DFT results

With r2SCAN, we obtain for ordered Ga₁.₅Al₁.₅O₄ in Cm a density of 4.13 g/cm³, an energy above competing phases of 38 meV/atom and a cohesive energy of 5.61 eV/atom.
Calculations on Ga₄ZnN₅ in I4̄ with r2SCAN yield a density of 6.00 g/cm³, an energy above competing phases of 132 meV/atom, a cohesive energy of 4.07 eV/atom and a states at Fermi level of 0.38 per eV per atom.
Calculations on Zr5C4O in R-3m with r2SCAN yield a density of 6.67 g/cm³, an energy above competing phases of 49 meV/atom, a cohesive energy of 7.57 eV/atom and a states at Fermi level of 0.30 per eV per atom.
With r2SCAN+U, we obtain for Fe₂OF₃ in Amm2 a density of 4.40 g/cm³ and an energy above competing phases of 29 meV/atom.